Formula	Case	Functional	Harmonic normal-mode frequency [cm-1]
otherwise H-covered Si(001)-2×1	band of the Si-H stretch of SiH2 bonded to two Si (the lower in wavenumber of 2 such; one mode per cell) at the reacting site before the step Cl* + H* → HCl(g) (with one atom from each of two neighbouring top atoms that aren't dimerised (SiH-Cl and SiH-H); each site atom also has an outer H), 2.4 nm² cell	rev-vdW-DF2	2093